DFT results

| Crystal | System | Functional | Remark | Result |
|---|---|---|---|---|
| O-vacancy defect near the interface of an amorphous HfO2 film on amorphous SiO2 | 1.5 Å into the amorphous SiO2 from interface 1, total charge +2, reaction: H in the O vacancy + H on a nearby anion → the vacancy + H2 | HSE06 | one path at one site in one model; more than one step, with one saddle converged; the reactants have a lower arrangement; not checked against measurements | forward barrier height 1.17 eV |
| a regular O atom near the interface of amorphous HfO2 on amorphous InGaZnO4 | 6.5 Å into the amorphous InGaZnO4 from interface 2, total charge +1, reaction: O-H → H on another O, sought towards the channel's middle | HISS | one path at one site in one model; not checked against measurements | forward barrier height 0.41 eV; E_TS − E_FS 0.91 eV; reaction energy, ΔE -0.49 eV |
| Si dangling-bond trap with three C back-bonds near the nitridated SiO2/4H-SiC interface on the polar faces | 0.7 Å into the 4H-SiC from interface 1, the Si face, (0001), of 4H-SiC against nitrided SiO2, total charge 0, reaction: Si• + H2O → Si-OH + H | RPBE | one path at one site in one model; the bonds that change differ from those named; not checked against measurements | forward barrier height 0.82 eV; E_TS − E_FS 0.50 eV; reaction energy, ΔE 0.32 eV |
| defect-free Si-O bonding site near the interface of an a-SiO2 film on a-InGaZnO4 (model 2) | 2.1 Å into the amorphous SiO2 from interface 1, total charge 0, reaction: Si-O + HF → Si-F + H-O | HSE06 | one path at one site in one model; may include a change elsewhere in the stack; not checked against measurements | forward barrier height 1.89 eV; E_TS − E_FS 0.79 eV; reaction energy, ΔE 1.10 eV |
| N dangling bond (backed by two Si) near the interface of nitrided SiO2 on Si0.75Ge0.25(110) strained to Si | 0.3 Å into the amorphous SiO2 from interface 2, total charge +1, reaction: N-H + H in a bond of the channel → bare N + H2 | HSE06 | one path at one site in one model; a route with other bond changes is lower; not checked against measurements | forward barrier height 2.38 eV |
| unsaturated bond on a Ga atom bonded to three N atoms, close to the interface of SiO2 on the polar faces of Al0.25Ga0.75N | 0.6 Å into the Al0.25Ga0.75N from interface 1, the metal face, (0001), of Al0.25Ga0.75N against SiO2, total charge 0, reaction: Ga• + H2 → Ga-H + H | HISS | one path at one site in one model; the H2 is bound to the site; the released atom ends up bonded, not free; not checked against measurements | forward barrier height 1.38 eV; E_TS − E_FS 1.29 eV; reaction energy, ΔE 0.09 eV |
| O vacancy near the interface of amorphous SiO2 on single-layer MoS2 | 2.5 Å into the amorphous SiO2 from interface 1, total charge 0, reaction: Si-Si + HF → Si-F + H-Si | RPBE | one path at one site in one model; not checked against measurements | forward barrier height 1.00 eV; E_TS − E_FS 3.38 eV; reaction energy, ΔE -2.38 eV |
| O-vacancy defect close to the Al2O3-on-In0.5Ga0.5As(001) interface (In0.5Ga0.5As termination: As) | 1.8 Å into the amorphous Al2O3 from interface 1, the upper As-terminated (001) face of In0.5Ga0.5As against Al2O3, total charge +1, reaction: H in the O vacancy → the vacancy + H on a nearby anion | r2SCAN | one path at one site in one model; an end point may not be fully relaxed; more than one step, with one saddle converged; not checked against measurements | forward barrier height 1.24 eV |
| near-interfacial nitrogen vacancy in the Si2N2O/Si(001) system | 0.2 Å into the Si from interface 1, total charge +1, reaction: the N vacancy + H2 → 2 H on its cations | HSE06 | one path at one site in one model; not checked against measurements | forward barrier height 1.09 eV; E_TS − E_FS 2.53 eV; reaction energy, ΔE -1.45 eV |
| near-interface V_O in a HfO2/SiO2/Si(110) heterostructure | 1.9 Å into the amorphous SiO2 from interface 1, the upper (110) face of Si against SiO2, total charge 0, reaction: Si-Si + H2 → Si-H + H-Si | r2SCAN+rVV10 | one path at one site in one model; not checked against measurements | forward barrier height 1.72 eV; E_TS − E_FS 2.20 eV; reaction energy, ΔE -0.48 eV |
| unsaturated bond on a Si atom bonded to three N atoms, close to the interface of Si3N4 on the polar faces of GaN | 1.0 Å into the amorphous Si3N4 from interface 2, the N face, (000-1), of GaN against Si3N4, total charge 0, reaction: Si-H + H′2 → Si-H′ + HH′ | HISS | one path at one site in one model; not checked against measurements | forward barrier height 2.03 eV; E_TS − E_FS 2.70 eV; reaction energy, ΔE -0.67 eV |
| threefold-coordinated Si atom bonded to two Si and one O, close to the Al2O3/Si(001) interface | 0.6 Å into the Si from interface 1, the upper (001) face of Si against Al2O3, total charge 0, reaction: Si-H + H2O → Si-OH + H2 | r2SCAN | one path at one site in one model; not checked against measurements | forward barrier height 1.31 eV; E_TS − E_FS 1.30 eV; reaction energy, ΔE 0.02 eV |
| threefold-coordinated Si atom bonded to two Si and one O, close to the SiO2/Si(001) interface | 1.2 Å into the Si from interface 1, total charge 0, reaction: Si• + H2 → Si-H + H | RPBE | one path at one site in one model; the released atom ends up bonded, not free; the same calculation in HSE06 missed its lab check | forward barrier height 0.91 eV; E_TS − E_FS 1.14 eV; reaction energy, ΔE -0.22 eV |
| an O vacancy near the interface of amorphous HfO2 on amorphous In2O3 | 0.6 Å into the amorphous In2O3 from interface 1, total charge +2, reaction: H in the O vacancy + H on a nearby anion → the vacancy + H2 | r2SCAN | one path at one site in one model; the reactants have a lower arrangement; not checked against measurements | forward barrier height 0.68 eV; reaction energy, ΔE 0.48 eV |
| In dangling-bond defect (two In–As back bonds, one In–O) in the interfacial region of HfO2 on In-terminated InAs(001) | 0.3 Å into the InAs from interface 1, the upper cation-terminated (001) face of InAs against HfO2, total charge 0, reaction: In• + H2 → In-H + H | LC-ωPBE | one path at one site in one model; the released atom ends up bonded, not free; not checked against measurements | forward barrier height 1.42 eV; E_TS − E_FS 0.56 eV; reaction energy, ΔE 0.86 eV |
| a regular O atom near the interface of amorphous HfO2 on amorphous InGaZn4O7 | 1.8 Å into the amorphous HfO2 from interface 1, total charge +1, reaction: O-H → H on another O, sought towards the channel's middle | HISS | one path at one site in one model; not checked against measurements | forward barrier height 0.34 eV; E_TS − E_FS 0.41 eV; reaction energy, ΔE -0.07 eV |
| an O vacancy near the interface of Hf0.5Zr0.5O2/SiO2 on Si(001) | 4.6 Å into the amorphous Hf0.5Zr0.5O2 from interface 2, the first interface of SiO2 with Hf0.5Zr0.5O2, total charge +1, reaction: H in the O vacancy → the vacancy + H on a nearby anion | HISS | one path at one site in one model; an end point may not be fully relaxed; more than one step, with one saddle converged; the path dips below its start; the reactants have a lower arrangement; not checked against measurements | forward barrier height 1.68 eV |
| regular Al-O bond near the amorphous Al2O3/bixbyite In2O3(001) interface | 0.4 Å into the amorphous Al2O3 from interface 1, total charge 0, reaction: Al-O + H2 → Al-H + H-O | r2SCAN | one path at one site in one model; the bonds that change differ from those named; not checked against measurements | forward barrier height 1.23 eV; E_TS − E_FS 0.13 eV; reaction energy, ΔE 1.10 eV |
| Ge dangling bond with mixed back-bonding (two Si, one Ge) near SiO2-covered relaxed Si0.5Ge0.5(001) | 1.4 Å into the Si0.5Ge0.5 from interface 1, total charge 0, reaction: Ge• + H2 → Ge-H + H | r2SCAN+rVV10 | one path at one site in one model; the released atom ends up bonded, not free; the same calculation in HSE06 missed its lab check | forward barrier height 1.31 eV; E_TS − E_FS 0.91 eV; reaction energy, ΔE 0.40 eV |
| Si dangling bond with mixed Ge/O/Si backbonding near the interface of a HfO2/SiO2 stack on Si0.5Ge0.5(001) pseudomorphic to Si | 0.4 Å into the Si0.5Ge0.5 from interface 4, the lower (001) face of Si0.5Ge0.5 against SiO2, total charge 0, reaction: Si-H → bare Si + H in a nearby bond | HSE06 | one path at one site in one model; the bonds that change differ from those named; this method missed its lab check | forward barrier height 2.83 eV; E_TS − E_FS 1.00 eV; reaction energy, ΔE 1.82 eV |
| missing oxygen atom near the interface of o-Hf0.5Zr0.5O2(100) on a-SiO2 | 1.8 Å into the amorphous SiO2 from interface 1, total charge 0, reaction: Si-Si + a free H atom → Si• + H-Si, or a bridge of H | r2SCAN+rVV10 | one path at one site in one model; an end point may not be fully relaxed; may include a change elsewhere in the stack; more than one step, with one saddle converged; not checked against measurements | forward barrier height 0.03 eV |
| Ga3≡N• dangling bond near the Al2O3/GaN(0001) interface | 1.1 Å into the GaN from interface 2, the N face, (000-1), of GaN against Al2O3, total charge 0, reaction: among the atoms of N• + H2, a step that breaks N-H and forms N-H | r2SCAN | one path at one site in one model; a more direct path may be much lower; not checked against measurements | forward barrier height 0.54 eV; E_TS − E_FS 0.54 eV |
| Si dangling bond with two Ge back bonds and one O back bond near the interface between a HfO2/SiO2 stack and Si0.75Ge0.25(001) strained to the Si lattice constant | 0.4 Å into the Si0.75Ge0.25 from interface 4, the lower (001) face of Si0.75Ge0.25 against SiO2, total charge 0, reaction: among the atoms of Si-Cl + H2O, a step that breaks Si-Cl and forms Si-O, Hf-Cl and Cl-H | r2SCAN+rVV10 | one path at one site in one model; a more direct path may be much lower; the reactants have a lower arrangement; not checked against measurements | forward barrier height 0.31 eV |
| an O vacancy near the interface of amorphous HfO2 on amorphous Al2O3 | 0.1 Å into the amorphous Al2O3 from interface 1, total charge +1, reaction: H in the O vacancy → the vacancy + H on a nearby anion | r2SCAN | one path at one site in one model; not checked against measurements | forward barrier height 2.44 eV; E_TS − E_FS 0.19 eV; reaction energy, ΔE 2.26 eV |